Calculated properties

crystal & symmetry & functional & result \\
\hline
MnSc2SnO6 & R3 & r2SCAN+U & mean Mn Bader volume 10.4 Å³; mean Sc Bader volume 8.5 Å³; mean Sn Bader volume 10.3 Å³; mean O Bader volume 13.5 Å³ \\
KNa2BaFeTi3Si4O18 & P1 & r2SCAN+U & mean K Bader volume 17.9 Å³; mean Na Bader volume 8.4 Å³; mean Ba Bader volume 23.0 Å³; mean Fe Bader volume 8.1 Å³; mean Ti Bader volume 7.5 Å³; mean Si Bader volume 2.8 Å³ \\